First-principles data

h-BN [P63/mmc], B on N's site next to C on N's site, at the measured lattice, charge 0, spin 1/2, about C1 symmetry, nucleus: B with 3 B at 1.59 to 1.76 Å and 1 C at 1.87 Å, part of the defect and with the most spin
functional: DD-PBE0 on HSE06 geometries
isotropic hyperfine parameter a for ¹¹B: 15.5 MHz
A<sub>dip</sub>(¹¹B) (A∥ = A<sub>iso</sub> + 2A_dip): 27.2 MHz
¹¹B quadrupolar coupling constant C<sub>Q</sub>: -3.77 MHz
Voronoi atomic spin population ρ: 0.393 electrons